DFT results

Within r²SCAN+rVV10, the reaction O-H* + O-InCl2* → (O)2InCl* + HCl (later ligand exchange; following O-H* + InCl3 → O-InCl2* + HCl; the grafted In is bonded to one O and one OH of the surface) on OH-covered a-SiO$_{2}$ with 4.1 OH sites per nm² (lateral cell size 1.45 nm²) (remark: may be largely strain; one patch of a glass that a learned potential made) is found to have a highest occupied level of the slab relative to the vacuum level after the reaction and removal of any gaseous product of -8.18 eV, a lowest unoccupied energy level of the product slab with respect to vacuum, without any gaseous by-product of -3.41 eV and a net change over the step in the simulation cell's out-of-plane dipole (positive outwards, initial surface to final surface, any gas-phase product removed) of -0.01 e Å.